{"compound": "(V_N + F) near the interface of polar-oriented GaN with overlying Si3N4", "system": "1.2 Å into amorphous Si3N4 from interface 1 (Ga face, (0001), of GaN)", "method": "r²SCAN", "remark": "one site in one model; the same calculation in HSE06 missed its lab check", "(+2/0) charge transition level above the VBM of GaN [eV]": 1.71}
{"compound": "complex of one nitrogen vacancy and 2 hydrogen atoms near the interface of Al2O3 on GaN(0001)", "system": "Ga-face GaN(0001)/Al2O3, interface no. 1, 1.5 Å on the GaN side", "method": "HSE06", "remark": "one site in one model; one charge is only metastable; this method missed its lab check", "(-1/-2) charge transition level above the VBM of GaN [eV]": 3.83}